First-principles data

PBEsol predicts that the tetragonal Gd2O2Se(101) surface (space group I4/mmm) (10.9 Å film) has an ionization potential (IP) of 3.22 eV.

HSE06@PBE predicts that the (100) surface of Pb5Se4Te (space group C2/m) (6.3 Å film) has an ionization potential (IP) of 4.98 eV.

PBE+D3(BJ) gives the orthorhombic Ga2Al3P2As3(100) surface (space group Imm2) (8.0 Å film) an ionization potential (IP) of 5.35 eV.

WC predicts that the (110) surface of Sc4InN5 (space group I4/mmm) (4.5 Å film) has an ionization potential (IP) of 3.54 eV.

HSE06 gives an ultrathin sheet of 1T-HfS2 (space group P-3m1) (1 layer) an ionization potential (IP) of 6.93 eV.

HSE06 gives the neutral Se vacancy (site 1 of 3) in a sheet of Sb4SSe5 (20-atom cell) an ionization potential (IP) of 4.69 eV.

optB88-vdW predicts that a sheet of beta-V2O5 (space group P21/m) (1 layer) has an ionization potential (IP) of 8.94 eV.

PBE predicts that the tetragonal LaSbOSe2(100) surface (space group P4/nmm) (4.1 Å film) has an ionization potential (IP) of 5.57 eV.

LDA predicts that the rhombohedral CuInPI(11-20) surface (space group R3m) (18.6 Å film) has an ionization potential (IP) of 5.08 eV.

r²SCAN predicts that the tetragonal BiSi2NbO8(100) surface (space group I-4m2) (6.8 Å film) has an ionization potential (IP) of 6.91 eV.

rev-vdW-DF2 predicts that an ultrathin sheet of monoclinic TlGeF3 (space group P21/m) (2 layers) has an ionization potential (IP) of 6.10 eV.

PBE gives the rhombohedral BeGePAs(11-20) surface (space group R3m) (3.8 Å film) an ionization potential (IP) of 5.56 eV.